[DFT (PBEsol)] tetragonal scheelite bismuth orthovanadate: low-frequency dielectric constant = 52.9 [experiment: BiVO4 (C2/c): static permittivity = 68 (ceramic, microwave frequency)]
[r2SCAN+rVV10] Sr(OH)2 in Pnma: lattice parameter a = 9.751 Å, length of lattice vector b = 3.887 Å, c-axis lattice parameter = 6.011 Å